Computed values

HSE06 on r2SCAN geometries gives an O atom (bonded to 1 In, 1 Ga and 2 Zn; 2.92 Å from the defect) at an O vacancy holding one H (charge -1; as H on metal; the missing O was bonded to 3 In and 1 Zn; nearest metals In at 1.7 Å, Zn at 2.0 Å, In at 2.5 Å, In at 2.7 Å and In at 2.8 Å) in a-InGaZnO4 at a low density of 5.53 g/cm³ (remark: such values missed their lab check; a learned potential made the glass; it may ionize in a larger cell; metals trap two of the electrons, and in HSE06 such forms are almost never as stable as charge +1) a quadrupole coupling C_Q of ¹⁷O of -3.53 MHz.